Calculated properties

Crystal & Space group & Theory & Remark & E$_f$ [eV/atom] \\
\hline
monoclinic ordered Ga$_{0.6}$In$_{0.4}$P$_{0.8}$Sb$_{0.2}$ & Cm, no. 8 & LDA & doubtful: it includes the strain energy of another functional's geometry & -0.24 \\